Computed values

individual Ir adatom at the Pt(111) B-step with triangular microfacets by DFT (PBEsol) (remark: the same calculation in r2SCAN+rVV10 missed its lab check on barriers; functionals disagree on its spin) -> terrace hopping barrier, upper terrace 0.276 eV, diffusion barrier for hopping along the lower step edge 0.843 eV, energy barrier for an adatom at the upper step edge to hop down to the lower terrace 0.860 eV, Schwoebel barrier for hopping over the step edge (descent saddle less terrace saddle) 0.212 eV, push-out barrier for step descent, from the upper edge 0.459 eV, excess energy of the exchange-descent transition state over the terrace-diffusion transition state -0.189 eV